r²SCAN gives TaHfSi2 (Pmmm, orthorhombic) a computed band gap Eg of 0.00 eV. PBEsol predicts that Sn2GeSiO8 (Cmm2, orthorhombic) has a cell volume per atom of 10.4 Å^3/atom. LDA gives infinite-layer CoCaO2 (P4/mmm, tetragonal) a net spin moment of 0.40 Bohr magnetons per atom. LDA gives AlInAsP (Pmm2, orthorhombic) (remark: without LO-TO splitting) a highest phonon wavenumber at q = 0 (without LO–TO splitting) of 407 cm-1.